Simulation summary

(110)-oriented tungsten with a clean surface, etch step CCl4(g) → CCl (on 3 W) + 3 Cl (each on 3 W) (CCl4 breaking its C-Cl bond), 1.13 nm² surface cell; r²SCAN+rVV10 (remark: not checked against measurements); energy of reaction, separated reactants to product: -9.36 eV
antiparallel SnSe2 homobilayer switching from AbC AcB to AbC BaC stacking by interlayer sliding, with +2% biaxial strain applied, stacking notation starts at the bottom, capitals mark anions; LDA (remark: not checked against measurements); lattice constant (fixed at the monolayer value under this strain): 3.847 Å; change in the potential step ΔV = V(vacuum above) − V(vacuum below): -99.4 mV; switchable 2D sheet polarization (half the size of the change in dipole per area normal to the plane): 0.440 pC/m; energy barrier to lateral sliding of the layers: 39.13 meV per unit cell; area-normalised energy barrier to interlayer sliding: 3.053 meV/Å^2; maximum lateral force per unit area during interlayer sliding: 701 MPa